Simulation summary

formula & space group & system & observed & method & result \\
\hline
B33 NiTi & - & (001)-plane biaxial strain: -1.5%, cell clamped out of plane & unstrained NiTi (austenite, Pm-3m): band gap 0 eV (metallic, no gap) & hybrid DFT (HSE06) & calculated band-gap energy 0.0 eV \\
MgIn2GeN4 & I-4 & - & - & PBEsol on HSE06 bands + spin-orbit coupling & electron mobility averaged over all directions at 300 K 1117 cm2/V·s; in-plane (basal) electron mobility at 300 K 1155 cm2/V·s; electron mobility μ$_{e}$ in the c direction at 300 K 1042 cm2/V·s; hole mobility at 300 K averaged over x, y and z 27.96 cm2/V·s; μ$_{h}$,ab (300 K) 27.07 cm2/V·s; hole drift mobility μ$_{p}$ (∥ c, T = 300 K) 29.74 cm2/V·s \\